Calculated properties

crystal  space group  functional  result
CaLa2YRh  P4/mmm  DFT-r2SCAN  states at the Fermi level per eV per atom of its element (Ca 3d) 0.72; states at the Fermi level per eV per atom of its element (La 5d) 1.64; states at the Fermi level per eV per atom of its element (La 4f) 0.15; states at the Fermi level per eV per atom of its element (Y 4d) 1.31; states at the Fermi level per eV per atom of its element (Rh 4d) 0.18
Mg4HfNb3N8  R-3m  DFT-r2SCAN  states at the Fermi level per eV per atom of its element (Hf 5d) 0.22; states at the Fermi level per eV per atom of its element (Nb 4d) 0.79; states at the Fermi level per eV per atom of its element (N 2p) 0.14
CaMg5Sn6  C2/m  DFT-r2SCAN  states at the Fermi level per eV per atom of its element (Ca 3d) 0.24; states at the Fermi level per eV per atom of its element (Sn 5s) 0.052; states at the Fermi level per eV per atom of its element (Sn 5p) 0.33
Ti5Pt4Au  P4/mmm  DFT-r2SCAN  states at the Fermi level per eV per atom of its element (Ti 3d) 0.89; states at the Fermi level per eV per atom of its element (Pt 5d) 0.23; states at the Fermi level per eV per atom of its element (Au 5d) 0.16